Crystal & Space group & System & Functional & DOS within ~0.4 eV of EF [states/eV per atom] \\
\hline
Sc4Pd2Al & R-3m & neutral Pd-site vacancy, cell size N_atoms = 28 & PBEsol & 0.951 \\